We ran PBE on Bi substituting for Hf (8-fold site) in Hf3TiO8 in Fmm2 (1 in 6) (remark: doubtful: the moment doesn't fit the electron count, so bands are partly filled on this k-mesh) and found that its net spin magnetic moment per cell is 0.664 μB and its largest atomic spin magnetic moment is 0.076 μB.